Computed values

Task: estimate the DFT-PBEsol result for MgIr4 (space group I4/m, tetragonal).
Answer: volume 14 Å³ per atom

Q: What does hybrid DFT (HSE06) give for ZnHfS3 (space group Cmc21, orthorhombic)?
A: The computed band gap is 2.1 eV.

Q: What does Boltzmann equation in r2SCAN, with Ag's mass set to 197 give for 3R-AgScO2 (temperature: 300, grain: 20, mass of: Ag, mass: 197.0)?
A: The share of the lattice thermal conductivity that is tunnelling between modes at 300 K by the Boltzmann equation in r2SCAN, with one element's mass changed is 1 %, the share of the heat-carrying phonons' scattering that is by four-phonon collisions at 300 K by the Boltzmann equation in r2SCAN, with one element's mass changed is 14 %, the free path beyond which half of the heat is carried at 300 K by the Boltzmann equation in r2SCAN, with one element's mass changed is 63.6 nm and the mean lattice thermal conductivity in grains of 20 nm at 300 K by the Boltzmann equation in r2SCAN, with one element's mass changed is 7.78 W/(m K).

Task: estimate the hybrid DFT (HSE06) result for rubidium chlorate (space group R3m, rhombohedral).
Answer: computed least direct gap 6.88 eV

Task: estimate the DFT (r2SCAN) result for calcium squarate (space group C2/m, monoclinic).
Answer: static permittivity 6

Task: estimate the DFT (r2SCAN) result for YScAl2C2O2 (space group R-3m, rhombohedral).
Answer: volume 12 Å³ per atom

Task: estimate the phonons alone in r2SCAN, at 300 K result for BaLuTe2 (space group R-3m, rhombohedral).
Answer: mean free path of electrons at 300 K 8.6 nm

Q: What does hybrid DFT (HSE06) give for Rb2InBrCl2 (space group P4/nmm, tetragonal)?
A: The computed band gap is 2.5 eV.

Q: What does hybrid DFT (HSE06) give for BaIn2Te4 (space group I422)?
A: The net moment is 0.0 μB per atom.

Q: What does r2SCAN+rVV10 give for Sr3Ge3H2 (space group C2/m, monoclinic)?
A: The net moment is 0.0 μB per atom.

Task: estimate the DFT (r2SCAN) result for TiSCl (space group Pmmn).
Answer: width of the clear window above the lowest plasmon 0.00 eV, width of the hyperbolic range of photon energy 1.41 eV, chroma C* 5, lightness L* 55, redness a* -2 and yellowness b* -5

Task: estimate the DFT (r2SCAN) result for BiAuO2 (space group P21/m, monoclinic).
Answer: net moment 0.0 μB per atom